Computed values

bare TiN(100), Mo(C6H6)2 adsorbed on a full inhibitor layer of bis(dimethylamino)dimethylsilane (bound by SiMe2(NMe2)2 → SiC4H12N* + C2H6N*; 1.1 per nm²), less one molecule per cell,, 1.78 nm² cell; transition-state theory on rev-vdW-DF2//r2SCAN+rVV10 (remark: not checked against measurements; a structure isn't fully relaxed; its electronic state is in doubt; with estimated vibrations); Ea(molecular desorption, 250 °C) in the Arrhenius rate law: 0.68 eV; log10 of the molecular desorption rate constant in s⁻¹ at 150 °C: 8.3; log10 of the molecular desorption rate constant in s⁻¹ at 250 °C: 9.9; log10 of the molecular desorption rate constant in s⁻¹ at 350 °C: 10.9
methylated amorphous SiO2 (a model of SiOCH), with 2.8 Si-CH3 and 1.4 OH per nm², bis(ethylcyclopentadienyl)ruthenium adsorbed on a full inhibitor layer of acetic acid (bound by AcOH + OH* → C2H3O2* + H2O; 0.7 per nm²), 1.45 nm² cell; transition-state theory on r2SCAN+rVV10 (remark: not checked against measurements; one patch of a glass that a learned potential made; the slab may have a lower form; with estimated vibrations); Ea(molecular desorption, 250 °C) in the Arrhenius rate law: 0.58 eV; log10 of the prefactor of molecular desorption in s⁻¹ at 250 °C: 18.2; log10 of the molecular desorption rate constant in s⁻¹ at 150 °C: 11.4; log10 of the molecular desorption rate constant in s⁻¹ at 250 °C: 12.7
amorphous HfO2 with 6.7 OH/nm², HfCl4 adsorbed on a full inhibitor layer of butanethiol (bound by BuSH + OH* → C4H9S* + H2O; 3.3 per nm²), 1.19 nm² periodic slab model; transition-state theory on HSE06-D3(BJ)//r2SCAN+rVV10 (remark: not checked against measurements; one patch of a glass that a learned potential made; with estimated vibrations); Ea(molecular desorption, 250 °C) in the Arrhenius rate law: 1.66 eV; log10 of the molecular desorption rate constant in s⁻¹ at 150 °C: -1.6; log10 of the molecular desorption rate constant in s⁻¹ at 250 °C: 2.2; log10 of the molecular desorption rate constant in s⁻¹ at 350 °C: 4.7
bare W(110) surface, HfCl4 adsorbed on a full inhibitor layer of diethyl sulfide (bound by Et2S → C2H5S* + C2H5*; 2.7 per nm²), less one molecule per cell,, 1.48 nm² periodic slab model; transition-state theory on rev-vdW-DF2//r2SCAN+rVV10 (remark: not checked against measurements; with estimated vibrations); Ea(molecular desorption, 250 °C) in the Arrhenius rate law: 2.07 eV; log10 of the molecular desorption rate constant in s⁻¹ at 150 °C: -6.4; log10 of the molecular desorption rate constant in s⁻¹ at 250 °C: -1.6; log10 of the molecular desorption rate constant in s⁻¹ at 350 °C: 1.6
bare Mo(110) surface, MoO2Cl2 adsorbed on a full inhibitor layer of 1-hexyne (bound by BuCCH → C6H9* + ½ H2; 5.9 per nm²), less one molecule per cell,, 1.54 nm² periodic slab model; transition-state theory on optB88-vdW//r2SCAN+rVV10 (remark: not checked against measurements; it binds more strongly between the inhibitors; with estimated vibrations); Ea(molecular desorption, 400 °C) in the Arrhenius rate law: 0.58 eV; log10 of the molecular desorption rate constant in s⁻¹ at 250 °C: 10.8; log10 of the molecular desorption rate constant in s⁻¹ at 400 °C: 12.1; log10 of the molecular desorption rate constant in s⁻¹ at 550 °C: 12.9
bare Cu(111) surface, MoCl5 adsorbed on a full inhibitor layer of butanethiol (bound by BuSH → C4H9S* + ½ H2; 6.1 per nm²), less one molecule per cell,, 1.48 nm² periodic slab model; transition-state theory on r2SCAN+rVV10 (remark: not checked against measurements; each molecule is taken to wait as the bound ion; it binds more strongly between the inhibitors; the adsorbed precursor is ionized, so this holds only at about one per cell; with estimated vibrations); Ea(molecular desorption, 400 °C) in the Arrhenius rate law: 1.62 eV; log10 of the prefactor of molecular desorption in s⁻¹ at 400 °C: 16.8; log10 of the molecular desorption rate constant in s⁻¹ at 250 °C: 1.3; log10 of the molecular desorption rate constant in s⁻¹ at 400 °C: 4.8; log10 of the molecular desorption rate constant in s⁻¹ at 550 °C: 6.9
bare Ru(0001) surface, HfCl4 adsorbed on a full inhibitor layer of diethyl disulfide (bound by Et2S2 → 2 C2H5S*; 2.5 per nm²), 1.57 nm² periodic slab model; transition-state theory on r2SCAN+rVV10 (remark: not checked against measurements; it binds more strongly between the inhibitors; rates may be too high at low temperature; the inhibitors move aside, over an unknown barrier; with estimated vibrations); Ea(molecular desorption, 250 °C) in the Arrhenius rate law: 0.76 eV; log10 of the prefactor of molecular desorption in s⁻¹ at 250 °C: 17.6; log10 of the molecular desorption rate constant in s⁻¹ at 150 °C: 8.5; log10 of the molecular desorption rate constant in s⁻¹ at 250 °C: 10.2; log10 of the molecular desorption rate constant in s⁻¹ at 350 °C: 11.4
amorphous Si3N4 with surface densities of 4.3 NH2 and 4.3 NH per nm², MoO2Cl2 adsorbed on a full inhibitor layer of benzenethiol (bound by PhSH + NH2* → C6H5S* + NH3; 3.4 per nm²), less one molecule per cell,, 1.16 nm² periodic slab model; transition-state theory on rev-vdW-DF2//r2SCAN+rVV10 (remark: not checked against measurements; one patch of a glass that a learned potential made; the slab has a lower form; with estimated vibrations); Ea(molecular desorption, 400 °C) in the Arrhenius rate law: 0.90 eV; log10 of the molecular desorption rate constant in s⁻¹ at 250 °C: 8.6; log10 of the molecular desorption rate constant in s⁻¹ at 400 °C: 10.6; log10 of the molecular desorption rate constant in s⁻¹ at 550 °C: 11.8
bare tetragonal W2N(001), of the β-Mo2N type, H2 adsorbed, 1.46 nm² periodic slab model; transition-state theory on rev-vdW-DF2//r2SCAN+rVV10 (remark: not checked against measurements; its electronic state is in doubt; the adsorbed molecule has a nearly broken bond; the slab has a lower form); Ea(molecular desorption, 250 °C) in the Arrhenius rate law: 0.59 eV; log10 of the molecular desorption rate constant in s⁻¹ at 150 °C: 8.5; log10 of the molecular desorption rate constant in s⁻¹ at 250 °C: 9.8; log10 of the molecular desorption rate constant in s⁻¹ at 350 °C: 10.7; log10 of the molecular desorption rate constant in s⁻¹ at 450 °C: 11.4
a-Al2O3 (F coverage: 7.2 nm⁻²), MoO2Cl2 adsorbed on a full inhibitor layer of aniline (bound by aniline → aniline*; 0.9 per nm²), 1.11 nm² periodic slab model; transition-state theory on ωB97M-V//r2SCAN+rVV10 (remark: not checked against measurements; one patch of a glass that a learned potential made; the slab has a lower form; with estimated vibrations); Ea(molecular desorption, 400 °C) in the Arrhenius rate law: 0.88 eV; log10 of the molecular desorption rate constant in s⁻¹ at 250 °C: 8.7; log10 of the molecular desorption rate constant in s⁻¹ at 400 °C: 10.6; log10 of the molecular desorption rate constant in s⁻¹ at 550 °C: 11.8
hydroxylated monoclinic ZrO2(-111), with 4.5 bridging OH per nm², bis(ethylcyclopentadienyl)ruthenium adsorbed on a full inhibitor layer of acetylacetone (enol) (bound by Hacac + OH* → C5H7O2* + H2O; 3.0 per nm²), 1.33 nm² cell; transition-state theory on optB88-vdW//r2SCAN+rVV10 (remark: not checked against measurements; with estimated vibrations); Ea(molecular desorption, 250 °C) in the Arrhenius rate law: 0.77 eV; log10 of the molecular desorption rate constant in s⁻¹ at 150 °C: 9.1; log10 of the molecular desorption rate constant in s⁻¹ at 250 °C: 10.9; log10 of the molecular desorption rate constant in s⁻¹ at 350 °C: 12.0
amorphous Ta2O5 with 4.7 OH/nm², bis(dimethylamino)dimethylsilane adsorbed, 1.27 nm² periodic slab model; transition-state theory on ωB97M-V//r2SCAN+rVV10 (remark: not checked against measurements; one patch of a glass that a learned potential made; the slab has a lower form); Ea(molecular desorption, 250 °C) in the Arrhenius rate law: 1.26 eV; log10 of the molecular desorption rate constant in s⁻¹ at 150 °C: 5.3; log10 of the molecular desorption rate constant in s⁻¹ at 250 °C: 8.2; log10 of the molecular desorption rate constant in s⁻¹ at 350 °C: 10.1; log10 of the molecular desorption rate constant in s⁻¹ at 450 °C: 11.5
amorphous TiO2 with 4.1 OH/nm², tetrakis(dimethylamido)hafnium adsorbed, 1.46 nm² periodic slab model; transition-state theory on HSE06-D3(BJ)//r2SCAN+rVV10 (remark: not checked against measurements; one patch of a glass that a learned potential made); Ea(molecular desorption, 250 °C) in the Arrhenius rate law: 2.30 eV; log10 of the molecular desorption rate constant in s⁻¹ at 150 °C: -2.9; log10 of the molecular desorption rate constant in s⁻¹ at 250 °C: 2.4; log10 of the molecular desorption rate constant in s⁻¹ at 350 °C: 5.9; log10 of the molecular desorption rate constant in s⁻¹ at 450 °C: 8.5
bare WC(0001), ending in W, H2 adsorbed, 0.88 nm² cell; transition-state theory on optB88-vdW//r2SCAN+rVV10 (remark: not checked against measurements); Ea(molecular desorption, 250 °C) in the Arrhenius rate law: 0.32 eV; log10 of the molecular desorption rate constant in s⁻¹ at 150 °C: 10.7; log10 of the molecular desorption rate constant in s⁻¹ at 250 °C: 11.4; log10 of the molecular desorption rate constant in s⁻¹ at 350 °C: 11.9; log10 of the molecular desorption rate constant in s⁻¹ at 450 °C: 12.3
amorphous MoO3 with 4.1 OH/nm² (model of the native oxide on Mo), tricarbonyl(cycloheptatriene)molybdenum adsorbed, 1.46 nm² periodic slab model; transition-state theory on HSE06-D3(BJ)//r2SCAN+rVV10 (remark: not checked against measurements; an electron probably moves on adsorption; one patch of a glass that a learned potential made); Ea(molecular desorption, 250 °C) in the Arrhenius rate law: 0.91 eV; log10 of the molecular desorption rate constant in s⁻¹ at 150 °C: 7.4; log10 of the molecular desorption rate constant in s⁻¹ at 250 °C: 9.5; log10 of the molecular desorption rate constant in s⁻¹ at 350 °C: 10.9; log10 of the molecular desorption rate constant in s⁻¹ at 450 °C: 11.8